r2SCAN gives In3Se4 (space group Fd-3m) a formation energy per atom of -0.62 eV atom⁻¹.
r2SCAN+rVV10 predicts that NaAlSbAs3 (space group Pnma) has a mean atomic volume of 24.5 Å³ per atom.
PBEsol predicts that Zr2H (space group Pn-3m) has a D_calc of 6.28 g cm⁻³, an energy above the lowest-energy combination of other phases of 40 meV/atom and a total density of states (TDOS) at E_F of 0.86 per eV per atom.
r2SCAN+rVV10 gives In2BiAs2 (space group P-6m2) a D_calc of 7.21 g cm⁻³, an energy above the lowest-energy combination of other phases of 252 meV/atom, a cohesive energy (E_coh) of 2.83 eV atom⁻¹ and a total density of states (TDOS) at E_F of 0.34 per eV per atom.
r2SCAN gives the (112) surface of LiNiRhSb (space group P4/nmm) (spin-paired calculation) an electron work function of 4.10 eV.
HSE06 predicts that Sc3Al5O12 (space group Ia-3d) has a formation energy per atom of -3.34 eV atom⁻¹.
r2SCAN predicts that La6Mg3W4N16 (space group I-43d) has a net magnetic moment μ of 0.00 Bohr magnetons per atom.
r2SCAN's bands fitted to HSE06's (with spin-orbit coupling) gives stannite Cu2CdSiTe4 (space group I-42m) (temperature: 600, bands: hse06, carriers: holes, doping: 19) a band gap used in the calculation (HSE06 with spin-orbit coupling) of 1.08 eV.
PBEsol predicts that the (111) surface of Zr2Ru6B (space group Fm-3m) has an electron work function of 4.73 eV.
r2SCAN predicts that CaDyTe2 (space group P4/mmm) has a bulk elastic modulus of 55 GPa.
r2SCAN+U predicts that Gd2CrTaO7 (space group Imma) has a formation energy per atom of -3.36 eV atom⁻¹.
HSE06 gives GdLuO3 (space group R-3) a maximum local moment m_max of 6.86 μB, a μ_0M_s of 0.00 T and a min(E_non-FM) − E_FM of -1 meV per magnetic atom.
HSE06 predicts that trimagnesium diantimonide (space group C2/m) has a calculated E_g (direct) of 1.39 eV.
r2SCAN gives PdGeO4 (space group Cmmm) a formation energy per atom of -1.09 eV atom⁻¹.
r2SCAN gives Na7SrMgPd (space group P4mm) a D_calc of 1.90 g cm⁻³, an energy above the lowest-energy combination of other phases of 71 meV/atom, a cohesive energy (E_coh) of 1.60 eV atom⁻¹ and a total density of states (TDOS) at E_F of 0.48 per eV per atom.
r2SCAN+U+rVV10 gives MnV5Cl12 (space group C2/m) a net magnetic moment μ of 0.00 Bohr magnetons per atom.
Boltzmann equation in PET-MAD, on a structure that the potential relaxed and DFT didn't predicts that Sn2Ge (space group Pnna) (temperature: 300) has a directionally averaged lattice contribution to the thermal conductivity at 300 K (MLFF + BTE) of 10.40 W m-1 K-1, a κ_L along the highest-κ_L direction (BTE, MLIP, 300 K) of 11.66 W m-1 K-1, a κ_L along the lowest-κ direction at 300 K (MLIP, BTE) of 8.45 W m-1 K-1, a max-to-min anisotropy ratio of the phonon thermal conductivity at 300 K from BTE calculations with a machine-learned force field of 1.38, a MLIP-BTE average κ_lat at 300 K with no isotope scattering of 10.69 W m-1 K-1 and an average fractional linewidth Γ/ω at T = 300 K from the phonon BTE with an ML potential of 0.90 %.
Boltzmann equation in r2SCAN+U, with Cs's mass set to 23 predicts that CsNiO2 (space group C2/m) (temperature: 300, mass of: Cs, mass: 23.0) (remark: without scattering by spins) has a r2SCAN+U phonon thermal conductivity in the b direction at 300 K from the Boltzmann transport equation with one element's atomic mass changed of 1.11 W m-1 K-1 and a r²SCAN+U Boltzmann transport lattice thermal conductivity κ_lat along c at 300 K with one element assigned a different mass of 10.05 W m-1 K-1.
PBEsol, with HSE06's band energies predicts that TmMgAgAs2 (space group P3m1) (carriers: holes) has a hole mobility along the highest-mobility axis (full matrix elements) of 240 cm2/V·s, a μ_p in the basal plane of a uniaxial (tetragonal, trigonal or hexagonal) crystal of 240 cm2/V·s, a μ_h along c (tetragonal, trigonal or hexagonal) of 150 cm2/V·s, a hole weighted mobility μ_w (mobility × DOS mass^(3/2)) of 93 cm2/V·s, a hole momentum relaxation time of 43 fs and a magnitude of the Seebeck coefficient at a hole concentration of 10¹⁸ cm⁻³ in that model of 390 uV/K.
Experimentally, NaAlO2 (Pna21) has a formation enthalpy of -1137.3 kJ/mol (298 K). PBEsol gives sodium aluminum dioxide (space group P21/c) a formation energy per atom of -2.58 eV atom⁻¹.
r2SCAN gives the (210) surface of Mg2Ge5N8 (space group P21/m) a γ_surf of 1.70 J/m².
r2SCAN predicts that manganese germanium nitride (space group I-42d) has a formation energy per atom of -0.41 eV atom⁻¹.
r2SCAN predicts that the (0001) surface of LiGa3N3H (space group P3m1) (remark: may be polar) has a γ_surf of 1.22 J/m².
HSE06 predicts that PdPtSe2 (space group R-3m) has a mean atomic volume of 21.8 Å³ per atom.